Task: estimate the r²SCAN+rVV10, averaged at 300 K result for Mn2SeS in R-3m.
Answer: mean hole mass 0.39 mₑ